{"formula": "Cr4Ru8Be3Sn", "sg": "Pm-3m, No. 221", "xc": "PBEsol", "E_f [eV/atom]": -0.04}